Simulation summary

formula	symmetry	case	theory	remark	result
AuGaS2	R3m	-	PBEsol+D3(BJ)	doubtful	mean Fermi velocity 3.262 10⁵ m/s
Co2ZnGe	Fm-3m	(110) surface, 4.0 Å film	PBE	-	work function 4.72 eV